DFT results

When vanadium diffusion via vacancies in HfN (hafnium mononitride) (No. 225) (substitutional on the Hf site, paired with V_Hf) is calculated with RPBE on r2SCAN geometries (remark: not checked against measurements; activation energies built on it missed their lab check), the Em (3D) is 3.50 eV and the highest saddle-point energy for solute jumps, relative to the most stable solute–vacancy pair is 2.97 eV.
When diffusion of interstitial silicon in Hf (hafnium) (No. 194) is calculated with RPBE on r2SCAN geometries (remark: not checked against measurements; activation energies built on it missed their lab check), the migration energy in the (001) plane is 1.05 eV and the Em (3D) is 1.47 eV.
When gallium diffusion via vacancies in Al3Ru2 (No. 139) (substitutional on the Al site, paired with V_Al) is calculated with PBEsol on r2SCAN geometries (remark: not checked against measurements; an upper bound; activation energies built on it missed their lab check), the migration energy in the (001) plane is 0.85 eV, the Em (3D), upper bound is 3.42 eV and the highest saddle-point energy for solute jumps, relative to the most stable solute–vacancy pair is 0.64 eV.
When Al migration by the vacancy mechanism in RhSi (Pnma) (on Si's site, paired with a vacancy of Si, axes b < a < c) is calculated with PBEsol on r2SCAN geometries (remark: not checked against measurements; activation energies built on it missed their lab check), the migration energy along [010] is 0.91 eV, the Em (3D), upper bound is 1.91 eV and the highest saddle-point energy for solute jumps, relative to the most stable solute–vacancy pair is 0.81 eV.